Simulation summary

Hf2CoCu [Fm-3m] was studied in PBEsol (remark: without LO-TO splitting), where its highest Γ-point phonon frequency equals 166 cm⁻¹.